Computed values

| formula | case | method | remark | log10 uptake-rate ratio, Mo(110) over SiO2, at 250 °C (lower bound) | log10 uptake-rate ratio, Mo(110) over SiO2, at 350 °C (lower bound) | upper limit of log10 of the uptake rate on Mo(110) over that on SiO2 at 250 °C | upper limit of log10 of the uptake rate on Mo(110) over that on SiO2 at 350 °C |
|---|---|---|---|---|---|---|---|
| clean (110) surface of molybdenum in comparison with amorphous SiO2 bearing 4.1 OH per square nanometer | initial uptake of tricarbonyl(trimethylenemethane)ruthenium after the inhibitor pyridine (100 Pa; a full layer wherever it stays), precursor partial pressure 10 Pa | transition-state theory on r2SCAN+rVV10 (no better than guessing on published processes) | this method missed its lab check on sticking probabilities; first steps on ideal surfaces, not a film's selectivity; one patch of a glass that a learned potential made; the limits are for a further step that takes 1 s or no time; the reference surface relaxed to a lower form; the slab has a lower form; this approach missed its lab check on selectivity; uptake on Mo(110) may be too high | -15.8 | -13.5 | -14.3 | -10.2 |